The reaction PH3 → PH2* + H* on pristine Si(100) with tilted dimers in a p(2×2) arrangement (1.18 nm² periodic slab model) was studied in rev-vdW-DF2//r2SCAN+rVV10 (remark: not checked against measurements), where its reaction energy (from the separated reactants to the adsorbed products) equals -1.84 eV.

Within HSE06 on r2SCAN geometries, a Zn atom (neighbours O at 1.90, 1.97 and 2.03 Å; H at 1.65 Å; nearest metal Ga at 2.97 Å; 1.65 Å from the defect) at an O vacancy holding two H (charge +2; as one H on metal and a hydroxyl; the missing O was bonded to 3 In and 1 Zn; nearest metals Zn at 1.7 Å, In at 2.2 Å, In at 2.3 Å, In at 2.5 Å and Zn at 3.0 Å) in InGaZnO₄ in the amorphous state (remark: such values missed their lab check; a learned potential made the glass) is found to have a quadrupole coupling C_Q of ⁶⁷Zn of -21.1 MHz and a field-gradient asymmetry η of 0.58.

Within scalar-relativistic r2SCAN, a pair of neutral S and Cd atoms in vacuum (sign convention: + for a positive Cd end, state: lowest found) is found to have a dipole moment (0.25 Å apart) of -1.23 D, a dipole moment (0.3 Å apart) of -0.17 D, a dipole moment (0.35 Å apart) of -1.79 D, a dipole moment (0.4 Å apart) of -2.26 D, a dipole moment (0.45 Å apart) of -2.47 D and a dipole moment (0.5 Å apart) of -0.96 D.

Within PBEsol on r2SCAN geometries, slip by 1/3[-12-10] on (10-10) in CdS in P63mc (between atomic planes 2.42 Å apart, under 3% tensile strain along the plane's normal, counting the work against that constant stress) (remark: not checked against measurements) is found to have a unstable stacking fault energy (relaxed only along the normal) of 566 mJ/m².

The reaction O-H* + TiCl4 → O-TiCl3* + HCl on amorphous TiO₂ surface bearing 4.1 OH groups per nm² (1.46 nm² periodic slab model) was studied in r2SCAN+rVV10 (remark: one patch of a glass that a learned potential made), where its Bader charge of the reacting H atom at the transition state equals 0.49 e, its Bader charge of the reacting Ti atom at the transition state equals 2.15 e and its Bader charge of the reacting Cl atom at the transition state equals -0.54 e.

Within rev-vdW-DF2, the band of the bend of OH bonded to two Hf (mixed with the antisymmetric Hf-O stretch of O bonded to three Hf; the 3rd highest in wavenumber of 5 such; one mode per cell) at the reacting site after the step O-HfCl3* + H2O → O-HfCl2(OH)* + HCl (earlier: HfCl4 binds at O-H and loses Cl as HCl) on hydroxylated m-HfO₂(1̄11) (2.3 terminal OH and 2.3 μ-OH per nm²) (slab model with a cell area of 1.3 nm²) (remark: not checked against measurements; the product may have lower forms) is found to have an infrared intensity (per cell, field normal to the surface) of 0.8 km/mol.

Within r2SCAN+rVV10, the reaction O-H* + SiH3(NiPr2) → O-SiH3* + HNiPr2 (SiH3(NiPr2) = (diisopropylamino)silane) on amorphous SiO₂ surface bearing 4.1 OH groups per nm² (1.45 nm² periodic slab model) (remark: one patch of a glass that a learned potential made; the reference surface relaxed to a lower form; the slab has a lower form) is found to have a length of the new Si-O bond in the product of 1.66 Å.

The C-S pair (C_N–S_N) in zincblende BN (charge +1, Cs symmetry, atom: the defect's C, with 4 B as neighbours) was studied in PBEsol at r2SCAN's lattice, where its single-atom (Einstein) wavenumber (stiffest axis, with all other atoms held, 96-site cell, one k-point) equals 975 cm-1.

Within harmonic transition-state theory on rev-vdW-DF2, *Ru(C₂H₅) → *Ru + *C₂H₅ on Ru(101̄5) (remark: this method missed its lab check on barriers) is found to have a log10 of the forward rate constant in s⁻¹ (200 °C) of 7.9, a log10 of the forward rate constant in s⁻¹ (300 °C) of 8.9, a log10 of the forward rate constant in s⁻¹ (400 °C) of 9.5 and a log10 of the backward rate constant in s⁻¹ (300 °C, per site at unit coverages) of 9.5.

Within r²SCAN, substitutional hydrogen on an oxygen site, H_O, in amorphous indium gallium zinc oxide (In:Ga:Zn = 2:1:3) (two H–In bonds (1.97 Å, 1.97 Å), first O neighbour of H at 2.57 Å, defect in the -1 charge state) (remark: a learned potential made the glass; this method's wavenumbers just missed their lab check) is found to have a highest harmonic wavenumber of H of 1369 cm-1 and a Bader charge of H of -0.48 e.

A full inhibitor layer of butanal (bound by butanal + H* → C4H9O*) on beta-Si₃N₄ (0001) with 6.0 OH and 6.0 NH groups per nm² (lateral cell area 1.50 nm², 6.0 molecules per square nanometre) was studied in r2SCAN+rVV10 (remark: this method missed its lab check on layers' densities and losses; the slab has a lower form; this layer may not form), where its mean reaction energy per molecule equals -0.73 eV and its reaction energy of putting back the most weakly held molecule equals -0.49 eV.

Within LAK on r2SCAN geometries, a Zn atom (bonded to 5 O; 3.03 Å from the defect) at interstitial H (charge -1; as H on metal; nearest metals In at 2.0 Å, In at 2.0 Å, In at 2.3 Å, Zn at 3.0 Å and Zn at 3.0 Å) in amorphous multicomponent oxide with In, Ga and Zn cations in a mole ratio of 4:2:3 (remark: such values missed their lab check; a learned potential made the glass; usually not the lowest form at this charge; includes a lasting rearrangement of the glass; the sign means little, as η is near 1) is found to have a quadrupole coupling C_Q of ⁶⁷Zn of -12.3 MHz.

Within r²SCAN, Ca-doped, O-deficient tetragonal HfO₂ (P42/nmc) with Ca on 3.12% of cation sites and compensating vacancies on 1.56% of O sites (film constrained in plane to the (001) net of the polar phase, biaxially strained by -1%, own lowest-energy orientation, alloy modeled by one Hf₃₁CaO₆₃ SQS) (remark: the same calculation in r2SCAN+rVV10 missed its lab check; the tetragonal cell is distorted, and is tetragonal only on average; linear only in small fields; functionals disagree widely) is found to have a mean static permittivity (at fixed strain) of 29.4, a static permittivity normal to the film (at fixed strain, with its fourfold axis in the film's plane) of 36.8, a lowest principal static permittivity (at fixed strain) of 20.7, a middle principal static permittivity (at fixed strain) of 28.3 and a highest principal static permittivity (at fixed strain) of 39.2.

wz-AlN with V_Al at the 180° DW on (101̄0) (zigzag IDB* wall, defect charge q = -3, A_wall = 185 Å² per defect) was studied in HSE06 on r2SCAN+rVV10 geometries (remark: not checked against measurements; uncorrected for its images' field, which can attract the wall), where its binding energy to the wall (positive if they attract) equals 0.699 eV and its size of its energy difference between the two domains equals 0.001 eV.

A Si interstitial in 4H-SiC (energetically preferred configuration in each charge state) was studied in HSE06 (remark: not checked against measurements), where its lowest principal value of the elastic dipole (positive if it expands the crystal) (charge -2, Fermi level at the valence band top) equals 17.2 eV, its middle principal value of the elastic dipole (positive if it expands the crystal) (charge -2, Fermi level at the valence band top) equals 28.1 eV and its highest principal value of the elastic dipole (positive if it expands the crystal) (charge -2, Fermi level at the valence band top) equals 46.9 eV.

Within a mean-field microkinetic model on rev-vdW-DF2 (worse than guessing on published processes), AB-type thermal ALD of PtSi (A = Pt(PF₃)₄, B = SiH₄) on Si-terminated PtSi(011) (cell axes b < a < c) (doses: 10 Pa for 2 s then 100 Pa for 10 s, with 5 s purges) (remark: this model missed its lab check; growth from the precursor alone may be false; its growth probably isn't truly self-limited; saturation is unsure, as dense layers rebuild the surface; no growth of PtSi; that may be false, as this functional puts deposition too far uphill) is found to have a net Pt growth per cycle (200 °C) of 0.095 atoms/nm² and a net Si growth per cycle (200 °C) of 0.095 atoms/nm².

Within B2GP-PLYP-D3(BJ)//ωB97X-D3(BJ), the electron-induced loss of a singly charged chlorine cation from gas-phase Hf(SiCl₃)Cl₃ leaving neutral Hf(SiCl₃)Cl₂ and 2 free electrons (remark: not checked against measurements) is found to have a thermochemical threshold energy at 0 K of 18.38 eV.

Within harmonic transition-state theory on optB88-vdW//rev-vdW-DF2, the reaction HF* → F* + H* on Mo(321) (remark: the same calculation in rev-vdW-DF2 missed its lab check on barriers) is found to have a log10 of the forward rate constant in s⁻¹ (200 °C) of 12.8, a log10 of the forward rate constant in s⁻¹ (300 °C) of 12.8, a log10 of the forward rate constant in s⁻¹ (400 °C) of 12.8, a log10 of the backward rate constant in s⁻¹ (300 °C, per site at unit coverages) of -6.1 and a log10 of the reaction probability per collision from the gas (300 °C) of 0.0.

the pre-reaction complex of the gas-phase reaction Si(CH₃)₃(OCH₃) + Si(OOH)(OSiH₃)₃ → Si(CH₃)₃(OOSi(OSiH₃)₃) + CH₃OH (singlet; second reactant: a molecular model of a hydroperoxide; surface modeled: silica) was studied in ωB97M-V//ωB97X-D3(BJ) (remark: not checked against measurements), where its enthalpy at 298 K relative to the separated reactants equals -47.2 kJ/mol.

Within transition-state theory on rev-vdW-DF2//r2SCAN+rVV10, the reaction O-H* + O-Hf(OH)3* → (O)2Hf(OH)2* + H2O (condensation; following O-H* + HfCl4 → O-HfCl3* + HCl and then O-HfCl3* + H2O → O-HfCl2(OH)* + HCl and then O-HfCl2(OH)* + H2O → O-HfCl(OH)2* + HCl and then O-HfCl(OH)2* + H2O → O-Hf(OH)3* + HCl; the grafted Hf is bonded to one O and two OH of the surface) on hydroxyl-covered α-Al₂O₃(0001) surface bearing 15.3 bridging OH groups nm⁻² (1.37 nm² simulation cell) (remark: not checked against measurements; the products lie above the transition state) is found to have a log10 of the rate constant of crossing the barrier in s⁻¹ (100 °C) of 6.7, a log10 of the rate constant of crossing the barrier in s⁻¹ (200 °C) of 8.1, a log10 of the rate constant of crossing the barrier in s⁻¹ (300 °C) of 8.9 and a log10 of the rate constant of crossing the barrier in s⁻¹ (400 °C) of 9.5.

Within LC-ωPBE + transition-state theory with a kT/h prefactor, a Si dangling bond (backed by two Ge and one O) near the interface of HfO2/SiO2 on Si0.75Ge0.25(001) strained to Si (0.4 Å into the Si0.75Ge0.25 from interface 4, the lower (001) face of Si0.75Ge0.25 against SiO2, total charge 0, reaction: Si• + HCl → Si-Cl + H) (remark: one path at one site in one model; the released atom ends up bonded, not free; not checked against measurements) is found to have a log10 of the zero-point-corrected forward rate per second (at 125 °C) of -0.5 and a log10 of the zero-point-corrected forward rate per second (at 400 °C) of 5.2.

Within r2SCAN-D4//PBE0-D3(BJ), the gas-phase reaction SiF4(C2H4) → SiF4 + C2H4 (remark: not checked against measurements; a ligand is only loosely held) is found to have a bond dissociation enthalpy at 298 K of 6.7 kJ/mol.

A Ga atom (bonded to 4 O at 1.82 to 1.91 Å) (the higher in coupling of 2 such) in amorphous multicomponent oxide with In, Ga and Zn cations in a mole ratio of 1:1:2 (melt-quench model no. 1, without defects) was studied in r2SCAN with semicore states (remark: such values missed their lab check; a learned potential made the glass), where its quadrupole coupling C_Q of ⁷¹Ga equals 23.6 MHz.

the gas-phase dissociative electron attachment e⁻ + MoCp(NH2) → Mo(NH2) + Cp⁻ was studied in ωB97M-V//ωB97X-D3(BJ) (remark: not checked against measurements; a structure keeps a stray imaginary mode), where its thermochemical threshold energy at 0 K equals 2.08 eV.

Within rev-vdW-DF2//r2SCAN+rVV10, HfCp2Me2 adsorbed on bare Cu2O(111) (coverage 0.81 per nm², reacted: split into HfC11H13 (on Cu and O) and CH3 (on Cu), 1 Hf-C bond opened) (remark: not checked against measurements; the surface is metastable, as it has a lower form; other products may be lower) is found to have a reactive adsorption energy from the gas (negative if exothermic) of -2.51 eV.

Within r2SCAN+rVV10, the etch step *Co + *Br → CoBr(g) (the Co is an adatom, and takes Br from the terrace) on Co(0001) with 1.2 Br per nm² on its terrace (0.84 nm² cell) (remark: not checked against measurements; the product is barely a minimum) is found to have a reaction energy (to the adsorbed products, before desorption) of 0.12 eV.

interstitial O near the interface of amorphous HfO2 on amorphous In3GaZn2O8 (2.8 Å into the amorphous HfO2 from interface 1, bonded to 3 Hf + 1 O at charge +2, bonded to 3 Hf at charge -2, Fermi level at the VBM of amorphous In3GaZn2O8, against O2 molecules) was studied in r²SCAN (remark: one site in one model; the defect moves or rebonds away from this site; not checked against measurements), where its formation energy (charge 0) equals 0.61 eV and its formation energy (charge -1) equals 0.92 eV.

Within ωB97M-V/C-PCM//B3LYP-D4, Si–N bond cleavage by F⁻ in the silicon nitride cluster model Si(NH₂)₂(OH)-NH₂ in aqueous solution (3 additional explicit water molecules, 1 M etchant, associative mechanism) (remark: this method missed its lab check; the change with temperature is unreliable; ωB97M-V's Si-N barriers are far below those from measured etch rates) is found to have a log10 of the Eyring rate per bond in s⁻¹ (80 °C, 1 mol/L of etchant) of 1.6.

Within RPBE + Boltzmann transport with electron-phonon scattering, alpha-W (remark: the same calculation in r2SCAN missed its lab check on Hall coefficients for a constant mean free path) is found to have an ordinary weak-field Hall coefficient at 295 K (negative if electron-like) of 1.51 ×10⁻¹⁰ m³/C and a phonon-limited Hall mobility at 295 K of 27 cm²/(V s).

Within HSE06 on r2SCAN geometries, an extra Mg atom in hydrogenated amorphous silicon, with 10% H (mean over cells' lowest sites) (remark: not checked against measurements; a learned potential made the glass) is found to have a transition level above valence band (+2/0) of 0.42 eV.

Within r²SCAN, carbon on the oxygen site with added fluorine near the interface of a-Al₂O₃ on a-InGaZnO₄ (2.8 Å deep in a-InGaZnO₄, measured from interface 1) (remark: one site in one model; includes a wider rearrangement of the stack; an unsure charge correction; not checked against measurements) is found to have a binding energy (positive if bound) relative to interstitial F 6.3 Å into the amorphous InGaZnO4 (Fermi level at the VBM of amorphous InGaZnO4) of 1.15 eV, a binding energy (positive if bound) relative to interstitial F 6.3 Å into the amorphous InGaZnO4 (Fermi level at mid-gap of amorphous InGaZnO4) of 1.42 eV and a binding energy (positive if bound) relative to interstitial F 6.3 Å into the amorphous InGaZnO4 (Fermi level at the CBM of amorphous InGaZnO4) of 1.42 eV.

Al in an interstitial position in B-Ta₂O₅ was studied in r2SCAN with HSE06 band edges + a polaron self-interaction correction (remark: a lower state may be missing; the host's gap is unsure), where its transition level above valence band (+3/+2) equals 4.04 eV and its transition level below conduction band (+3/+2) equals 0.71 eV.